DFT (r2SCAN) predicts that antimony hopping between interstitial positions in rutile GeO2 [P42/mnm] (path: the lowest for long-range travel, charge +3) (remark: a rival form or path lies close; it may have changed its form; not checked against measurements) has a migration energy at +2% biaxial strain in the (001) plane of 2.238 eV.